Simulation summary

The (101) surface of HoRuSi (Pnma) was studied in PET-MAD, where its ETS for N2 dissociation (relaxed and evaluated with an ML potential) equals -0.02 eV, its machine learning force field (MLFF) energy of nondissociative N2 adsorption at MLFF-relaxed geometries equals -1.27 eV and its N2 dissociation final-state energy EFS (adjacent fragments, ML potential energies and geometries) equals -1.33 eV.
Within PET-MAD, the Rh4La5P(001) surface (Immm) is found to have an ETS for N2 dissociation (relaxed and evaluated with an ML potential) of 0.36 eV, a machine learning force field (MLFF) energy of nondissociative N2 adsorption at MLFF-relaxed geometries of -0.80 eV and a N2 dissociation final-state energy EFS (adjacent fragments, ML potential energies and geometries) of -0.76 eV.